First-principles data

the Bethe-Salpeter equation (on r²SCAN's bands) predicts that Rb$_{2}$(NO$_{2}$)Br in Pbca, no. 61 has a binding energy of the lowest singlet exciton by the Bethe-Salpeter equation of 4.376 eV, a separation of the lowest singlet from the first that isn't dark of 23 meV and a height of the lowest singlet exciton above the lowest triplet of 1078.0 meV.
r²SCAN+rVV10 predicts that the (110) alpha-Rh$_{2}$As surface has a surface energy of 1.95 J/m2.